First-principles data

Cu (space group Fm-3m), cleavage through a sheet of Os on Cu sites in the (111) plane, 4.52 Os per nm² or 1 per 4 primitive cells of the plane, neutral cell, cut between atomic planes 2.06 Å apart / RPBE on rescaled r2SCAN geometries (remark: not checked against measurements; may be of another magnetic state) / energy per unit cross-sectional area to cleave into two relaxed surfaces 2.61 J/m²